Calculated properties

r²SCAN+rVV10 predicts that polar orthorhombic (Pca21) Hf0.5Zr0.5O2 with C on 3.12% of the anion sites and compensating vacancies on 3.12% of the O sites (stress-free, one quasi-random Hf16Zr16C2O60 cell, uniform polarization reversal through the tetragonal structure) (remark: not checked against measurements; the reversed state isn't stable) has an activation energy to reach the tetragonal phase of 25.4 meV per formula unit. all-electron r²SCAN ΔSCF on r²SCAN+rVV10 geometries predicts that an F atom (bonded to I; F-I 1.89 Å; one of 4 alike) of gaseous iodine pentafluoride (IF5) (isolated molecule) has a F 1s BE shift (reference: F attached to H in HF vapor) of -1.46 eV. r²SCAN on HSE06 geometries gives Ti on B's site in BN (F-43m) (charge 0, spin 1/2, about D2d symmetry) a total spin population on the B atoms of 0.08 electrons, a total spin population on the N atoms of 0.08 electrons and a total spin population on the Ti atoms of 0.83 electrons. ωB97M-V/SMD//B3LYP-D4 gives the aqueous cleavage of the Ge-Si bond of GeH2-Si on an edge of a ten-atom cage cut from silicon and capped with H, as on a (100) face, with Si elsewhere (a cluster model of SiGe) by OH⁻ (3 further explicit waters, etchant at 1 mol/L, direct path with no adduct) (remark: this method missed its lab check; no saddle was found, so a constrained structure stands in for it) a first-step Gibbs energy barrier relative to the infinitely separated reactants (Ge–O bond making, Ge–Si bond breaking and H transfer, 25 °C) of 93.9 kJ mol⁻¹. RPBE on r²SCAN geometries gives an extra Ti atom in amorphous Ru72B28 (relaxed from the largest voids, mean over sites) (remark: not checked against measurements; a learned potential made the glass) a solution energy referenced to bulk Ti of -0.95 eV. HSE06 predicts that a pair made of a Mg atom occupying a Ga lattice site and a Mn atom occupying a Ga lattice site in wurtzite GaN (P63mc) (charge +1, spin 1, about Cs symmetry, nucleus: Ga with 4 N at 1.92 to 2.04 Å, 3.2 Å from the atom with the most spin, mean of 2 alike) (remark: the isotropic part lacks core polarization) has a gallium-69 contact hyperfine constant of 26.1 MHz and a b(⁶⁹Ga) (axial hf term, A∥ = a + 2b) of 1.83 MHz. HISS + one-dimensional multiphonon theory with HSE06 coupling gives a pair made of a Mg atom occupying an In lattice site and an O vacancy defect in c-In2O3 (on the In site with 6 O neighbours at a mean 2.19 Å, net spin 1 μB at charge +2 and 0 μB at charge +1, in a metastable form at charge +1) (remark: other routes probably dominate; such values missed their lab check badly, and real capture can be far faster) an electron capture cross section by direct multiphonon emission at 300 K for the defect in charge state +2 of 1.2e-17 cm². RPBE//rev-vdW-DF2 predicts that the reaction EtCpH* → (EtCp)* + H* on Ni/Si-terminated NiSi(111) precovered with 1.9 (EtCp) per nm² (1.54 nm² cell, EtCpH: 1-ethylcyclopentadiene) (remark: the reactant is unbound in this method, so this means little) has an Ea from the adsorbed reactant of 0.39 eV. rev-vdW-DF2 predicts that H2 adsorbed on CH2CHCHCH2-precovered Mo(110) with 1.8 CH2CHCHCH2 per nm² (1.12 nm² cell) (remark: the layer has a lower arrangement that the search missed) has a q_Bader(ads) of -0.19 e, an adsorption-induced work function change of -0.06 eV and a highest harmonic wavenumber of the adsorbate of 2357 cm^-1. r²SCAN+rVV10 predicts that a T-phase (P42/nmc) ZrO2 (100) film with 8 layers of metal ions and vacuum on both sides (indexed on a 3.6 × 3.6 × 5.2 Å cell, 2×1 cell, bare) (remark: not checked against measurements; it may have no barrier to the lower form; only metastable) has a ⟨d_bond⟩ in cation layer 7 from the higher-E_vac face of 2.141 angstrom and a ⟨d_bond⟩ in cation layer 8 from the higher-E_vac face of 2.131 angstrom. rev-vdW-DF2 predicts that dissociation of adsorbed SiH3Cl into SiH2Cl* and H* on Ni-terminated δ-Ni2Si(100) (lattice parameters b < a < c) bearing 13.4 Si atoms per nm² (1.05 nm² cell) (remark: this method missed its lab check on clean surfaces' barriers; the surface itself rearranges; it binds differently on the clean surface) has a transition-state destabilisation relative to the clean surface, both energies referenced to the gas (positive = less stable) of 1.97 eV. LAK with a full core hole on r²SCAN geometries gives an O atom (neighbours Ga at 1.98 Å (which has 6 O), In at 2.10 Å (6 O), In at 2.14 Å (6 O)) in amorphous indium-gallium oxide (2:1 In:Ga) (defect-free, quenched sample 2, 1 eV broadening, energy scale calibrated to ZnO's measured peak) (remark: not checked against measurements; a learned potential made the glass) an O K-edge XAS peak cross-section (1st of 4 peaks) of 0.83 Mb, an O K-edge XAS peak cross-section (peak 2 of 4) of 0.99 Mb, an O K-edge XANES peak cross-section (peak 3 of 4) of 0.58 Mb and a σ_abs at the 4th of 4 O K-edge maxima of 0.39 Mb. r2SCAN predicts that an O atom (bonded to 3 In and 1 Zn; 3.59 Å from the defect) at an O vacancy holding one H (charge -1; as H on metal; the missing O was bonded to 1 In, 2 Ga and 1 Zn; nearest metals Ga at 1.8 Å, In at 1.9 Å, Ga at 2.3 Å, Zn at 2.3 Å and Ga at 3.5 Å) in a-In–Ga–Zn–O with cation ratio In:Ga:Zn = 3:2:1 (remark: not checked against measurements; a learned potential made the glass; metals trap two of the electrons, and in HSE06 such forms are almost never as stable as charge +1; without the cell's charged background, about 0.2 eV higher per unit of positive charge; with the core hole its sign may differ) has an initial-state contribution to the O 1s binding energy shift from the average over O atoms in the defect-free film of 0.25 eV and an initial-state O 1s core-level shift (CLS) from the same atom's binding energy in the pristine structure of 0.00 eV. r²SCAN+rVV10 predicts that the reaction NH2(g) + H* → NH3(g) (abstraction by a radical) at a surface N atom on H-covered InN(000-1) surface (H on three top atoms in four, 1.30 nm² cell) has a ΔZPE‡ (transition state minus adsorbed state) of -0.14 eV, a ΔE_ZPE of the TS with respect to the separated reactants of -0.02 eV, a ΔE_ZPE of adsorption, prior to reaction of 0.13 eV and a zero-point vibrational contribution to the energy of reaction, from isolated reactants to isolated products of 0.10 eV. rev-vdW-DF2 predicts that SiH3CH3 adsorbed on the Si-terminated NiSi2(111) surface precovered with 15.6 Si atoms/nm² (1.15 nm² cell) (remark: this method missed its lab check on clean surfaces) has an adsorbate binding energy (negative = attractive) of -0.24 eV and a change in adsorbate binding energy from the clean surface (positive = weakened, negative = strengthened) of 0.04 eV. HSE06 at r²SCAN's lattice predicts that a pair made of a B atom occupying a Si lattice site and the H interstitial in zinc-blende SiC (3C polytype, charge 0, C3v symmetry) has a bond length r(H–C) in the defect centre of 1.085 angstrom and a bond length r(B–H) in the defect centre of 1.571 angstrom. RPBE on r²SCAN geometries predicts that In_Ta in a-Ru37Ta37N26 (mean over sites) (remark: not checked against measurements; a learned potential made the glass; only 2 sites gave a value) has an E_f of the substitutional defect relative to bulk In and bulk Ta of 2.73 eV. r²SCAN+rVV10 predicts that antipolar orthorhombic HfO2 (Pbca) with Y substituting 6.25% of cation sites and 1.56% compensating O-site vacancies, dopants ordered plane by plane into adjacent cation planes perpendicular to the polar phase's c axis (stress-free, Hf30Y2O63 cell) has a mean Bader charge on Y atoms of 2.22 e, a mean Bader charge on Hf atoms of 2.73 e and a mean Bader charge on O atoms of -1.37 e. r²SCAN-D4//ωB97X-D3(BJ) predicts that the gas-phase reaction Al(CH3)2Cl + CH3CH2OH → Al(CH3CH2O)(CH3)Cl + CH4 has a reaction enthalpy ΔHr (298 K) of -144.5 kJ mol⁻¹. HSE06 on r²SCAN geometries gives an O atom (bonded to 1 In, 1 Ga and 1 Zn; 3.54 Å from the defect) at an O vacancy (charge +2; the missing O was bonded to 2 In, 1 Ga and 1 Zn; nearest metals In at 2.3 Å, In at 2.5 Å, Ga at 2.5 Å, Zn at 2.5 Å and In at 3.3 Å) in a-In–Ga–Zn–O with cation ratio In:Ga:Zn = 1:2:1 (remark: such values missed their lab check; a learned potential made the glass) a ¹⁷O NMR quadrupolar coupling parameter C_Q of 3.63 MHz. ωB97M-V/SMD//B3LYP-D4 gives TS2 of the aqueous GaCl2(H2O)-AsH2 + H2O reaction (Ga–As cleavage, cluster model of GaAs) (3 further explicit waters, in pure water, hydrolysis; at this point: Ga-As breaks) a WBI(Ga–As_leaving) of 0.25 and an IAO partial charge of the leaving arsenic atom of 0.21 e. r²SCAN-D4//ωB97X-D3(BJ) gives the reactant complex of the gas-phase ligand exchange Co(tmeda)Cl2 + SiH2Cl2 → CoH(tmeda)Cl + SiHCl3 (quartet; tmeda: tetramethylethylenediamine) (remark: not checked against measurements) an enthalpy relative to the separated reactants at 298 K of -19.0 kJ mol⁻¹. LDA predicts that an antiparallel bilayer of GaSe-type InS in AbbA BaaB stacking (sites lettered from the bottom, anions in capitals) (remark: not checked against measurements) has a computed energy gap of 1.4 eV. r²SCAN ΔSCF gives a pair made of a N atom occupying an O lattice site and an Y vacancy defect in cubic Y2O3 (Ia-3) (charge +2, on the Y site with 6 O at 2.25 to 2.33 Å, atom: Y with 5 O at 2.17 to 2.28 Å, 2.4 Å from the defect) (remark: such values missed their lab check, which had only other elements) an Y 3d core-level shift relative to the same site in the perfect crystal of 0.78 eV, a ΔEB(Y 3d) relative to the perfect-crystal Y site average of 0.76 eV, an initial-state component of the yttrium 3d XPS chemical shift, referenced to the same crystallographic site in the defect-free host of 0.83 eV and a final-state contribution to the Y 3d core-level shift relative to the same site in the perfect crystal of -0.05 eV.